1. gaseous WCl5(SH), name: pentachloro(sulfanyl)tungsten: ωB97X-D3(BJ) widest angle at tungsten between W–Cl and W–S bonds 172 degrees